First-principles data

compound; system; functional; remark; Voronoi spin population of the atom [electrons]
c-silicon; substitutional Ge next to a H interstitial defect, charge 0, spin 1/2, about C3v symmetry, nucleus: Si with 4 Si at 2.34 to 2.36 Å, 8.15 Å from the atom with the most spin, mean of 3 alike; DD-PBE0 on HSE06 geometries; "this charge is never the stable one; probably depends on the cell's size"; 0.010